Calculated properties

| formula | symmetry | system | functional | remark | isotropic ⁹¹Zr HFCC [MHz] |
|---|---|---|---|---|---|
| monoclinic ZrO2 | P21/c | Al on Zr's site next to Ga on Zr's site, charge -1, spin 1/2, about C1 symmetry, nucleus: Zr with 7 O at 2.03 to 2.29 Å, 2.23 Å from the atom with the most spin | DD-PBE0 on HSE06 geometries | this charge is never the stable one; the isotropic part is numerically unsure by about 3 MHz; the isotropic part lacks core polarization | 7.11 |
| ordered Hf$_{0.5}$Zr$_{0.5}$O$_{2}$ | No. 7 | N-Ga pair (N$_{\mathrm{O}}$–Ga$_{\mathrm{Hf}}$), polar orthorhombic phase, Hf and Zr in alternate (001) planes, charge +3, spin 1/2, on the O site with 1 Hf and 2 Zr at a mean 2.11 Å, about C1 symmetry, nucleus: Zr with 7 O at 2.03 to 2.36 Å, 3.31 Å from the atom with the most spin | HSE06 hybrid DFT | the isotropic part is numerically unsure by about 3 MHz; the isotropic part lacks core polarization | -12.4 |